Computed values

* Zr₃GaO (100) surface in Cmcm, film thickness 3.5 Å: DFT (r2SCAN) electronic DOS in a window of about ±0.2 eV centered on the Fermi energy 1.064 states/eV per atom
* ScRh₃B in Pm3̄m: HISS electronic DOS in a window of about ±0.4 eV centered on the Fermi energy 0.373 states/eV per atom
* Ni₆AuCu₂Sn₃ in I4/mmm, neutral vacancy on the Ni sublattice (V_Ni) (8-fold site), calculated in a cell of 24 atoms: r2SCAN+rVV10 electronic DOS in a window of about ±0.4 eV centered on the Fermi energy 0.551 states/eV per atom
* RhNiSi₄ (112̄0) surface in R3̄m, film thickness 5.8 Å: hybrid DFT (HSE06) electronic DOS in a window of about ±0.2 eV centered on the Fermi energy 0.352 states/eV per atom
* Mg2Au3Bi in P4/mmm, (110) surface, 9.4 Å film: MS1 (remark: doubtful: it includes the strain energy of another functional's geometry) specific surface energy 0.68 J/m^2
* Pd₇ZnSb₂As₂ (001) surface in I4/mmm, film thickness 14.9 Å: GAM (remark: doubtful: it includes the strain energy of another functional's geometry) specific surface energy 0.65 J/m^2
* ScHf3Te8 in C2/m: r2SCAN+D3(BJ) formation energy -1.02 eV/atom
* BaSr₂InGaSn₂ in Imm2: MACE-MPA-0 (machine-learned potential) volume 34.1 Å³ per atom
* BiSb₂GaSe₆, 2D sheet: DFT (r2SCAN) (remark: doubtful) valence band maximum below the vacuum level 5.48 eV
* Mo2V2S5Se3 in Pm, Nb substituting for V (next to 1 S and 5 Se), 1 in 4: rVV10 electronic DOS in a window of about ±0.4 eV centered on the Fermi energy 0.583 states/eV per atom
* La2RhPtP2 in P-6m2, (11-20) surface, 6.2 Å film: DFT (r2SCAN) vacuum work function 3.50 eV
* germanium ditelluride in P4₁2₁2: hybrid DFT (HSE06) cell length a 6.669 angstrom, volumetric mass density 5.159 g/cc, average nearest-neighbor distance ⟨d_NN⟩ 2.579 angstrom, mean Ge–neighbor distance (4 nearest neighbors) 2.602 angstrom